Computed values

Q: What does PBE give for orthorhombic LaInO3 (Pnma, No. 62) (+0.75% uniaxial deformation along [010])?
A: The maximum distance from O to its first-shell neighbors is 2.495 angstrom and the mean ε_trans is -0.228 %.